DFT results

| Compound | Symmetry | System | Method | Remark | Result |
|---|---|---|---|---|---|
| InBP2 | P-4m2 | +1.5% biaxial strain in the (001) plane | DFT-PBEsol | - | N(E) within ~0.2 eV of E_F 0.088 states/eV per atom; E_strain 3.815 meV/atom; half-trace of the in-plane stress tensor (compression negative) 2.443 GPa |
| LuPtNiSi2 | #107 | - | DFT (LDA) | - | N(E) within ~0.2 eV of E_F 0.404 states/eV per atom |
| InGe | #216 | - | DFT-PBEsol | - | N(E) within ~0.2 eV of E_F 0.663 states/eV per atom; mean carrier speed at the Fermi energy 6.994 10⁵ m/s; stiffness matrix element C11 42.35 GPa; stiffness matrix element C12 46.13 GPa; stiffness matrix element C44 -0.94 GPa |
| Ti2Nb2MoN5 | #8 | - | DFT-PBEsol | - | N(E) within ~0.2 eV of E_F 0.420 states/eV per atom |
| GeIn2STe3 | #160 | - | DFT (LDA) | - | N(E) within ~0.2 eV of E_F 0.222 states/eV per atom; Hill shear modulus 22.23 GPa; E_Hill 57.09 GPa; stiffness matrix element C11 94.35 GPa; stiffness matrix element C12 34.95 GPa; stiffness matrix element C13 27.97 GPa |
| Pt3Zn3SiSn | #38 | - | DFT-PBEsol | - | N(E) within ~0.2 eV of E_F 0.355 states/eV per atom |
| cubic perovskite BaNbO3 | #221 | - | DFT-PBEsol | - | N(E) within ~0.2 eV of E_F 0.241 states/eV per atom |
| TiW2 | #69 | - | rev-vdW-DF2 | - | N(E) within ~0.2 eV of E_F 1.000 states/eV per atom; mean carrier speed at the Fermi energy 4.535 10⁵ m/s |
| PdSb4 | #68 | - | rev-vdW-DF2 | - | N(E) within ~0.2 eV of E_F 0.617 states/eV per atom |
| SnTiSe4 | - | ultrathin sheet, constrained to the SnGeSe4 lattice | RPBE+SOC | - | N(E) within ~0.2 eV of E_F 0.258 states/eV per atom |
| TaNbS2Te2 | P-6m2 | - | PBE+D3(BJ) | - | N(E) within ~0.2 eV of E_F 1.091 states/eV per atom |
| PtVGeSi | #6 | - | DFT-PBEsol | - | N(E) within ~0.2 eV of E_F 0.621 states/eV per atom |
| CsCl-type RuSi | #221 | - | DFT (LDA) | doubtful | N(E) within ~0.2 eV of E_F 0.124 states/eV per atom |
| CoPtNi2 | #25 | - | DFT-PBEsol | - | N(E) within ~0.2 eV of E_F 1.328 states/eV per atom; mean carrier speed at the Fermi energy 2.200 10⁵ m/s; spin polarisation near the Fermi level -71.39 %; largest atomic spin magnetic moment 1.887 Bohr magnetons |
| A15 Mo3Ge | - | - | DFT-r2SCAN | - | N(E) within ~0.2 eV of E_F 0.497 states/eV per atom |
| HfMnCo | #74 | - | optB88-vdW | not the ground state | N(E) within ~0.2 eV of E_F 1.140 states/eV per atom; spin polarisation near the Fermi level -8.13 %; largest atomic spin magnetic moment 0.805 Bohr magnetons |
| MgY6Ag | #187 | - | RPBE | - | N(E) within ~0.2 eV of E_F 1.464 states/eV per atom |
| InB2Sb3 | #42 | - | DFT (LDA) | - | N(E) within ~0.2 eV of E_F 0.175 states/eV per atom |
| Mn3CoSi4 | #146 | -3% strain along [0001], no Poisson relaxation | vdW-DF-cx | - | N(E) within ~0.2 eV of E_F 0.718 states/eV per atom; spin polarisation near the Fermi level -0.69 %; largest atomic spin magnetic moment 0.403 Bohr magnetons |
| Se | #166 | P = 1 GPa | PBE+D3(BJ) | - | N(E) within ~0.2 eV of E_F 0.470 states/eV per atom; mean carrier speed at the Fermi energy 16.50 10⁵ m/s |
| AgGa2As2 | #65 | - | DFT-r2SCAN | doubtful: the k-mesh, or the interpolation on it, may be too coarse | N(E) within ~0.2 eV of E_F 0.393 states/eV per atom |
| CaNi2Si2 | I4/mmm | - | SCAN | - | N(E) within ~0.2 eV of E_F 0.535 states/eV per atom |
| WMo3N4 | P-3m1 | +4.5% biaxial strain in the (0001) plane | optB88-vdW | - | N(E) within ~0.2 eV of E_F 0.439 states/eV per atom |
| Ni2CoSn | #225 | - | rSCAN | - | N(E) within ~0.2 eV of E_F 1.485 states/eV per atom; mean carrier speed at the Fermi energy 1.950 10⁵ m/s; spin polarisation near the Fermi level -69.32 %; largest atomic spin magnetic moment 1.788 Bohr magnetons |